Simulation summary

the reaction Al(Cp)* → Al* + (Cp)* on Al/Cu-terminated θ-CuAl2(101) was studied in rev-vdW-DF2 (remark: this method puts whole depositions too far uphill), where its reaction energy for separately adsorbed reactants and products equals 0.13 eV.